DFT results

Formula  Case  Theory  Remark  Result
Si44O66 model of amorphous SiOₓ with x = 1.5  reaction Si-Si + NH3 → Si-NH2 + H-Si of one molecule with one Si-Si bond, lowest obtained in a survey of bonds of the same type  r²SCAN+rVV10  this method missed its lab check on reaction energies; the glass is a bond-switching model  energy of the product minus that of the free molecule plus the empty glass -1.65 eV
amorphous Al2O3 with 7.2 OH per nm²  reaction O-H* + AlMe2(OiPr) → O-AlMe2* + iPrOH (AlMe2(OiPr) = isopropoxodimethylaluminium) at a full inhibitor layer of aniline (bound by aniline + OH* → C6H6N* + H2O; 4.5 per nm²), 1.11 nm² cell  optB88-vdW//r²SCAN+rVV10  not checked against measurements; one patch of a glass that a learned potential made; the slab has a lower form  ΔE_rxn (separated reactants → adsorbed products) -0.67 eV; overall reaction energy, separated reactants to separated products -0.50 eV
elementary step SiHF3* → SiF3* + H* at the Si/Ti-terminated (0001) surface of Ti5Si3  -  RPBE//rev-vdW-DF2  not checked against measurements; the program warned about an electronic state; its magnetic state may differ from rev-vdW-DF2's  surface reaction energy ΔE, each adsorbate in its own cell -1.01 eV
OH-functionalized amorphous SiO2 at 4.1 OH/nm²  etch step (*O)3SiF + H2O(g) + H2O(g) → (*O)2SiF(OH) + *OH + H2O(g) (H2O breaking the Si-O back bond, with a second H2O as the proton's relay), fourfold-coordinated Si, initially 1.58 Å from F and 1.60/1.61/1.63 Å from its O neighbors, 1.61 Å bond dissociates, 1.45 nm² simulation cell  HSE06-D3(BJ)//r²SCAN+rVV10 with a ωB97M-V cluster correction  not checked against measurements; one patch of a glass that a learned potential made; one site of one small amorphous model; other bonds change too; the reference surface relaxed to a lower form; the surface is metastable, as it has a lower form  overall reaction energy (isolated reactants to isolated products) -1.31 eV; reaction energy from separated reactants to adsorbed products -1.79 eV; E_des of the gaseous product 0.48 eV
otherwise clean silicon (001)-(2×1) surface  reaction Br* + H* → HBr(g) (recombinative desorption) at the two atoms of one dimer (Si-Br and Si-H), 2.36 nm² surface cell  HSE06-D3(BJ)//r²SCAN+rVV10  not checked against measurements  E_rxn to fully separated products 2.97 eV
the reaction Ru(acac)(CO)2* → Ru(acac)(CO)* + CO* on Ru(0001)  acac: acetylacetonate  optB88-vdW//rev-vdW-DF2  this method puts whole depositions too far uphill  surface reaction energy ΔE, each adsorbate in its own cell -0.04 eV
elementary step Al(CH3)F2* → Al(CH3)F* + F* at the Al/Ir-terminated (110) surface of IrAl  -  RPBE//rev-vdW-DF2  this method puts whole depositions too far uphill  surface reaction energy ΔE, each adsorbate in its own cell 0.61 eV
Mo (110), bare  reaction MoO2Br2 → MoO2Br* + Br* at a full inhibitor layer of acetic acid (bound by AcOH → C2H3O* + O* + ½ H2; 3.9 per nm²), less one molecule per cell,, 1.54 nm² supercell  r²SCAN+rVV10  not checked against measurements  ΔE_rxn (separated reactants → adsorbed products) -3.28 eV
adsorbate-free Si(001)-(2×1)  reaction C2H2(g) → C2H2* (addition to dangling bonds; one C atom bonds to each site) at neighbouring atoms of two dimers in one row (bare Ge and bare Ge), 2.36 nm² surface cell  rev-vdW-DF2//r²SCAN+rVV10  not checked against measurements; a state with two lone dangling bonds may have a lower, spin-polarized form  overall reaction energy, from the separated reactants to the product -1.53 eV
a-HfO2 with an OH site density of 6.7 sites/nm²  reaction O-[C4H12NSi]* + HfCl4 → O-HfCl3* + [C4H12NSi]Cl at a full inhibitor layer of bis(dimethylamino)dimethylsilane (bound by SiMe2(NMe2)2 + H* → SiC4H12N* + C2H7N; 1.7 per nm²), 1.19 nm² supercell  HSE06-D3(BJ)//r²SCAN+rVV10  not checked against measurements; one patch of a glass that a learned potential made  ΔE_rxn (separated reactants → adsorbed products) -0.44 eV; overall reaction energy, separated reactants to separated products 0.16 eV
Si30C10O55H30 model of organosilicate glass (SiCOH) with a methyl-to-silicon ratio of 1:3  reaction Si-CH3 + HF → Si-F + CH4 of one molecule with one Si-CH3 bond, site selected as typical, Si–C distance 1.83 Å, first shell of 3 O and 1 C for the attacked Si, 3 H and 1 Si for the leaving C, Si–C–neighbor angles 110°, 111°, 112°  r²SCAN+rVV10  this method missed its lab check on reaction energies; the glass is a bond-switching model  ΔEr (free gas + empty glass → reacted glass + free gaseous byproduct, < 0 if favorable) -1.54 eV
surface reaction WBr2* + H* ⟶ WBr* + HBr* on the W(110) slab  -  RPBE//rev-vdW-DF2  this method puts whole depositions too far uphill  surface reaction energy ΔE, each adsorbate in its own cell 2.17 eV
surface decomposition of CH2N* to CH2* + N* on the Si termination of TaSi2(10-12)  -  RPBE//rev-vdW-DF2  not checked against measurements; the surface itself rearranges  surface reaction energy ΔE, each adsorbate in its own cell -0.45 eV
decomposition CH2* → CH* + H* over Al-terminated γ-TiAl(110)  -  RPBE//rev-vdW-DF2  not checked against measurements  surface reaction energy ΔE, each adsorbate in its own cell -0.29 eV
HF* dissociation to F* and H* on the Al-terminated θ-CuAl2(001) surface  -  optB88-vdW//rev-vdW-DF2  not checked against measurements  surface reaction energy ΔE, each adsorbate in its own cell -1.82 eV
the reaction CH3NH2* → CH2NH2* + H* on Co(0001)  -  r²SCAN+rVV10//rev-vdW-DF2  not checked against measurements  surface reaction energy ΔE, each adsorbate in its own cell 0.06 eV
the reaction cyclo[CH(SiH2)CHCHCHCH]* → cyclo[CH(SiH)CHCHCHCH]* + H* on Ni-terminated δ-Ni2Si(100) (axes b < a < c)  -  optB88-vdW//rev-vdW-DF2  not checked against measurements  surface reaction energy ΔE, each adsorbate in its own cell 0.18 eV
cyclo[CH(SiI)CHCHCHCH]* decomposition to adsorbed cyclopentadienyl and SiI* over Si-terminated tetragonal MoSi2(112)  -  r²SCAN+rVV10//rev-vdW-DF2  not checked against measurements; the surface itself rearranges  surface reaction energy ΔE, each adsorbate in its own cell 0.49 eV
surface decomposition of SiH2N(CH3)2* to SiHN(CH3)2* + H* on the Si termination of NbSi2(10-12)  -  rev-vdW-DF2  not checked against measurements  surface reaction energy ΔE, each adsorbate in its own cell -0.19 eV
Cu (111), bare  reaction RuO4 → RuO3* + O* at a full inhibitor layer of HCOOH (bound by HCOOH → CHO2* + ½ H2; 6.7 per nm²), 1.48 nm² supercell  optB88-vdW//r²SCAN+rVV10  not checked against measurements; a surface atom is drawn up, over an unknown barrier; the inhibitors move aside, over an unknown barrier  ΔE_rxn (separated reactants → adsorbed products) -0.78 eV
*SiHF → *SiH + *F over Rh(211)  -  optB88-vdW//rev-vdW-DF2  not checked against measurements  surface reaction energy ΔE, each adsorbate in its own cell 0.12 eV
CH2CHCHCCH2(ads) → CH2CCHCCH2(ads) + H(ads) on NiSi(010) (Ni/Si termination, b < a < c)  -  rev-vdW-DF2  not checked against measurements  surface reaction energy ΔE, each adsorbate in its own cell 0.04 eV
a-Si3N4 surface bearing 4.3 NH2 groups and 4.3 NH groups per nm²  reaction [C5H9O2]* + HfCl4 → Cl* + [C5H9O2]HfCl3 at a full inhibitor layer of pivalic acid (bound by tBuCOOH + NH2* → C5H9O2* + NH3; 3.4 per nm²), less one molecule per cell,, 1.16 nm² supercell  rev-vdW-DF2//r²SCAN+rVV10  not checked against measurements; its edge-sharing tetrahedra may be unusually reactive; one patch of a glass that a learned potential made; the slab has a lower form  ΔE_rxn (separated reactants → adsorbed products) -0.38 eV; overall reaction energy, separated reactants to separated products 0.10 eV
Co(CO)* → Co* + CO* on the Co/Si-terminated CoSi2(110) surface  -  r²SCAN+rVV10//rev-vdW-DF2  this method puts whole depositions too far uphill  surface reaction energy ΔE, each adsorbate in its own cell -0.10 eV
CH2CH* → CH2* + CH* on Al-terminated RuAl(100)  -  optB88-vdW//rev-vdW-DF2  not checked against measurements  surface reaction energy ΔE, each adsorbate in its own cell 0.73 eV
BPSG oxide with atomic ratios B/Si = 3/14 and P/Si = 2/14 (simulation cell Si28B6P4O75)  reaction B-O + NH3 → B-NH2 + H-O of one molecule with one B-O bond, one representative bond, r = 1.36 Å, attacked atom B (neighbors O ×3), leaving atom O (neighbors B ×1, Si ×1, bond angle 127°)  r²SCAN on r²SCAN+rVV10 geometries  the same calculation in r2SCAN+rVV10 missed its lab check on reaction energies; the glass is a bond-switching model  energy of the product minus that of the free molecule plus the empty glass 0.19 eV
bare (100) face of TiN  reaction [CH3S]* + MoCl5 → Cl* + [CH3S]MoCl4 at a full inhibitor layer of methanethiol (bound by MeSH → CH3S* + ½ H2; 6.2 per nm²), 1.78 nm² supercell  r²SCAN+rVV10  not checked against measurements; other bonds change too  overall reaction energy, separated reactants to separated products -0.39 eV
reaction Al(C2H5)(EtCp)* → Al(EtCp)* + C2H5* on Al/Co-terminated CoAl(110)  -  RPBE//rev-vdW-DF2  this method puts whole depositions too far uphill; the program warned about an electronic state  surface reaction energy ΔE, each adsorbate in its own cell -0.30 eV
fragmentation of adsorbed SiFN(CH3)2 into N(CH3)2 and SiF adspecies on Si-terminated TiSi2(111), Strukturbericht C54  -  rev-vdW-DF2  not checked against measurements  surface reaction energy ΔE, each adsorbate in its own cell 0.16 eV
surface decomposition of Al(CH3)2ClI* to Al(CH3)2Cl* + I* on the Al termination of Al3Ta(110)  -  RPBE//rev-vdW-DF2  this method puts whole depositions too far uphill  surface reaction energy ΔE, each adsorbate in its own cell -0.16 eV
surface decomposition of SiH2N(CH3)2* to SiHN(CH3)2* + H* on the Si termination of NiSi2(111)  -  r²SCAN+rVV10//rev-vdW-DF2  not checked against measurements  surface reaction energy ΔE, each adsorbate in its own cell -0.23 eV
*CH2CHCHCH2O → *CH2CHCHCH2 + *O over Ir(211)  -  r²SCAN+rVV10//rev-vdW-DF2  not checked against measurements  surface reaction energy ΔE, each adsorbate in its own cell -0.86 eV